Computed values

HSE06 predicts that N substituting for O complexed with N substituting for O in zircon-type hafnium silicate (charge +1, spin 1/2, about C1 symmetry, nucleus: Hf with 7 O at 2.09 to 2.28 Å and 1 N at 2.39 Å, 3.27 Å from the atom with the most spin) (remark: a lower, rearranged state exists) has a net spin on the atom (in its Voronoi cell) of 0.028 electrons, a net s spin on the atom (in its PAW sphere) of 0.001 electrons, a net p spin on the atom (in its PAW sphere) of 0.003 electrons and a net d spin on the atom (in its PAW sphere) of 0.019 electrons.

DLPNO-CCSD(T)/CBS//B3LYP-D4 plus ωB97M-V/SMD solvation predicts that the Si–Si oxidation reaction between the HO<sub>2</sub>⁻ anion and the Si(SiH<sub>3</sub>)(OH)<sub>2</sub>–SiH<sub>3</sub> molecular cluster model of silicon in water (explicit solvation by 2 extra waters, 1 molar etchant, oxidation in more than one elementary step) (remark: this method missed its lab check; the change with temperature is unreliable) has a log10 of the Eyring rate per bond in s⁻¹ (80 °C, 1 mol/L of etchant) of 8.7.

r²SCAN+rVV10 predicts that a free-standing (10-10) film of 6 cation layers cut from wurtzite (P63mc) GaN (2×1 cell, bare) (remark: not checked against measurements; the k-mesh can miss a band edge) has an electron affinity (from the bulk band edge, mean of both faces) of 3.77 eV.

ωB97M-V/C-PCM//B3LYP-D4 predicts that Al–P bond oxidation in AlCl₂(H₂O)-PH₂ (AlP cluster model) by aqueous Br₂ (reactants plus 3 explicit H2O, etchant conc. 1 M, multistep oxidative route) (remark: this method missed its lab check; includes the metal's uptake of water; the metal may hold too few waters) has a Gibbs energy of the reactant complex relative to the separated reactants (25 °C) of -10.4 kJ/mol, a Gibbs energy of the intermediate relative to the separated reactants (with the bond whole and no new group other than water on the metal after the oxidant has split, 25 °C) of -262.7 kJ/mol, a Gibbs energy of the second transition state relative to the separated reactants (Al-P breaks, 25 °C) of -257.6 kJ/mol and a Gibbs energy of the product complex relative to the separated reactants (25 °C) of -285.0 kJ/mol.

r2SCAN gives the Zr interstitial in Ta<sub>5</sub>N<sub>6</sub> in P6<sub>3</sub>/mcm (remark: not checked against measurements; the ideal crystal is unstable in this method; it pushes an atom of Ta off its site) a solution energy (against bulk Zr) of -0.12 eV.

HSE06 on r²SCAN geometries predicts that a Ga atom (bonded to 4 O; to 5 O without the defect; 2.35 Å from the defect) at interstitial H (charge -1; as a hydroxyl; nearest metals Ga at 2.4 Å, Ga at 2.4 Å, Ga at 2.5 Å, Ga at 2.7 Å and In at 2.9 Å) in amorphous indium gallium oxide with an atomic In:Ga ratio of 1:2 (remark: such values missed their lab check; a learned potential made the glass; metals trap two of the electrons, and in HSE06 such forms are almost never as stable as charge +1; includes a lasting rearrangement of the glass) has a quadrupole coupling C_Q of ⁷¹Ga of -23.6 MHz.

r²SCAN on HSE06 geometries predicts that S substituting for O in ordered Hf<sub>0.5</sub>Zr<sub>0.5</sub>O<sub>2</sub> in Pc (polar orthorhombic phase, Hf and Zr in alternate (001) planes, charge -1, spin 1/2, on the O site with 1 Hf and 2 Zr at a mean 2.11 Å, about C1 symmetry, nucleus: Zr with 7 O at 2.09 to 2.22 Å, 3.19 Å from the atom with the most spin) (remark: not checked against measurements) has a quadrupole coupling eQVzz/h of ⁹¹Zr of 11.9 MHz.

PBEsol predicts that a periodically ordered alloy containing 1 Te_N per 8 N lattice sites in aluminum nitride in P6<sub>3</sub>mc (B4 parent lattice, cell formula Al<sub>8</sub>N<sub>7</sub>Te, cell symmetry P3m1, total charge 0, tensile axis [0001], uniaxial stress conditions) has a true tensile stress (at 1% tensile strain) of 2.97 GPa, a true tensile stress (at 2.5% tensile strain) of 7.28 GPa, a true tensile stress (at 5% tensile strain) of 13.9 GPa, a true tensile stress (at 7.5% tensile strain) of 19.4 GPa, a true tensile stress (at 8.8% tensile strain) of 21.3 GPa and a true tensile stress (at 9.4% tensile strain) of 21.9 GPa.

PBEsol on HSE06 geometries gives Hg substituting for Sn in rutile tin dioxide in P4<sub>2</sub>/mnm (charge +1, spin 1/2, about C2h symmetry, nucleus: Sn with 6 O at 2.03 to 2.07 Å, 2.04 Å from the atom with the most spin, mean of 2 alike) (remark: the isotropic part lacks core polarization) an isotropic ¹¹⁹Sn hyperfine coupling a of 79.1 MHz and an axial ¹¹⁹Sn hyperfine coupling b (A∥ = a + 2b) of -2.96 MHz.

transition-state theory on RPBE with r²SCAN+rVV10's prefactor predicts that a single Sb atom adsorbed at the B step edge (triangular microfacet) of Ir(111) (remark: the same calculation in r2SCAN+rVV10 missed its lab check on barriers) has a rate per path of hopping along the step's foot (25 °C) of 180 s⁻¹, a rate per path of hopping along the step's foot (100 °C) of 17000 s⁻¹, a rate per path of hopping along the step's foot (250 °C) of 3.3e+06 s⁻¹ and a rate per path of hopping along the step's foot (400 °C) of 5.9e+07 s⁻¹.

RPBE predicts that Si-site Al at the commensurate WSi<sub>2</sub>(110)/TaN(0001) heterointerface, with tetragonal WSi<sub>2</sub> and Ta-terminated TaN of WC type (one solute per 0.71 nm² of interface, lattice-matched at 4:9 surface cells with a 0.2° twist, mismatch strain of 3.1% and 2.3% taken up by TaN) (remark: the same calculation in r2SCAN missed its lab check; an idealized interface, with no sites tried inside the TaN; the conductor would break within itself first) has a Rice-Wang change in the work of separation per solute atom (negative if embrittling) (solute on the TaN fracture surface) of 0.86 eV.

r2SCAN gives a Zn atom (bonded to 4 O; 3.77 Å from the defect) at an O vacancy holding one H (charge +1; as H on metal; the missing O was bonded to 2 In and 2 Zn; nearest metals Zn at 1.7 Å, In at 2.0 Å, In at 2.6 Å, Zn at 2.8 Å and Zn at 3.0 Å) in amorphous oxide with a metal composition of In:Ga:Zn = 5:1:6 (remark: such values missed their lab check; a learned potential made the glass; the sign means little, as η is near 1) a quadrupole coupling C_Q of ⁶⁷Zn of -11.9 MHz and a field-gradient asymmetry η of 0.90.